Calculated properties

Yb(HF)(BF4)2F (P2_1/m) | r2SCAN | occupation n_1s per H atom 0.3 | band center ε_1s − E_VBM of occupied H states -6.54 eV | occupation n_2p per F atom 5.5 | band center ε_2p − E_VBM of occupied F states -2.95 eV
Ce9Ni26P12 (P-6m2) | r2SCAN | occupation n_5d per Ce atom 2.6 | mean energy of the filled cerium 5d states measured from the Fermi level -2.97 eV | occupation n_4f per Ce atom 1.1 | mean energy of the filled cerium 4f states measured from the Fermi level -0.85 eV | occupation n_3d per Ni atom 8.8 | mean energy of the filled nickel 3d states measured from the Fermi level -2.17 eV
NaVO(PO4) (Pnma) | r²SCAN+U | occupation n_3d per V atom 3.0 | band center ε_3d − E_VBM of occupied V states -3.41 eV | occupation n_3p per P atom 1.0 | band center ε_3p − E_VBM of occupied P states -6.11 eV | occupation n_2p per O atom 5.0 | band center ε_2p − E_VBM of occupied O states -3.78 eV
SrLaCuSbO6 (Pc) | r²SCAN+U | occupation n_5s per Sb atom 0.7 | band center ε_5s − E_VBM of occupied Sb states -7.95 eV | occupation n_5p per Sb atom 1.0 | band center ε_5p − E_VBM of occupied Sb states -4.58 eV | occupation n_2p per O atom 5.1 | band center ε_2p − E_VBM of occupied O states -2.17 eV
YZn8 (I4/mmm) | r2SCAN | occupation n_4d per Y atom 3.3 | mean energy of the filled yttrium 4d states measured from the Fermi level -2.14 eV | occupation n_3d per Zn atom 10 | mean energy of the filled zinc 3d states measured from the Fermi level -7.74 eV
NbFeRhPt (Pmmm) | r2SCAN | occupation n_5d per Pt atom 8.9 | mean energy of the filled platinum 5d states measured from the Fermi level -4.44 eV
CoIn2Te4 (I-42m) | r²SCAN+rVV10 | occupation n_3d per Co atom 7.6 | band center ε_3d − E_VBM of occupied Co states -2.41 eV | occupation n_5s per In atom 1.1 | band center ε_5s − E_VBM of occupied In states -5.85 eV | occupation n_5p per In atom 1.7 | occupation n_5s per Te atom 1.7
CsCl-type LiAu (Pm-3m) | r2SCAN | occupation n_5d per Au atom 9.8 | mean energy of the filled gold 5d states measured from the Fermi level -4.46 eV